First-principles data

Task: estimate the r2SCAN+rVV10 result for Ir substituting for Co (next to 6 Sc and 3 Zn) in ScCoZn (P31m) (1 in 9).
Answer: electronic density of states near the Fermi level (within about 0.4 eV) 0.705 states/eV per atom

Q: What does HSE06 give for the rubidium actinium osmium oxide Rb₂AcOsO₆ (#225)?
A: The electronic density of states near the Fermi level (within about 0.4 eV) is 0.430 states/eV per atom.

Task: estimate the r2SCAN result for P substituting for O (next to 2 Hf and 1 Nb) in HfNbO4 (P-421m) (1 in 16).
Answer: electronic density of states near the Fermi level (within about 0.4 eV) 0.363 states/eV per atom

Task: estimate the r2SCAN result for the Ca-Au-Al compound CaAu₂Al (#194).
Answer: electronic density of states near the Fermi level (within about 0.4 eV) 0.358 states/eV per atom